DFT results

hydroxylated α-Al2O3(0001) termination with 15.3 μ-OH/nm², surface O atom (bonded to H and 2 Al, and to Ga of the adsorbate; donating 2 H bonds to O; 0.2 Å above the adsorbate-free surface's top heavy atom) beside intact adsorbed GaCl3, adsorbed at an areal density of 0.73/nm²
functional: HSE06 ΔSCF on r2SCAN+rVV10 geometries
remark: its lab check passed, but had no case like this
O 1s BE (vs. E_vac of the adsorbate-free surface, one-point calibration to experiment): 536.64 eV
oxygen 1s core-electron binding energy shift (ΔCEBE) from the same level in the substrate: 2.48 eV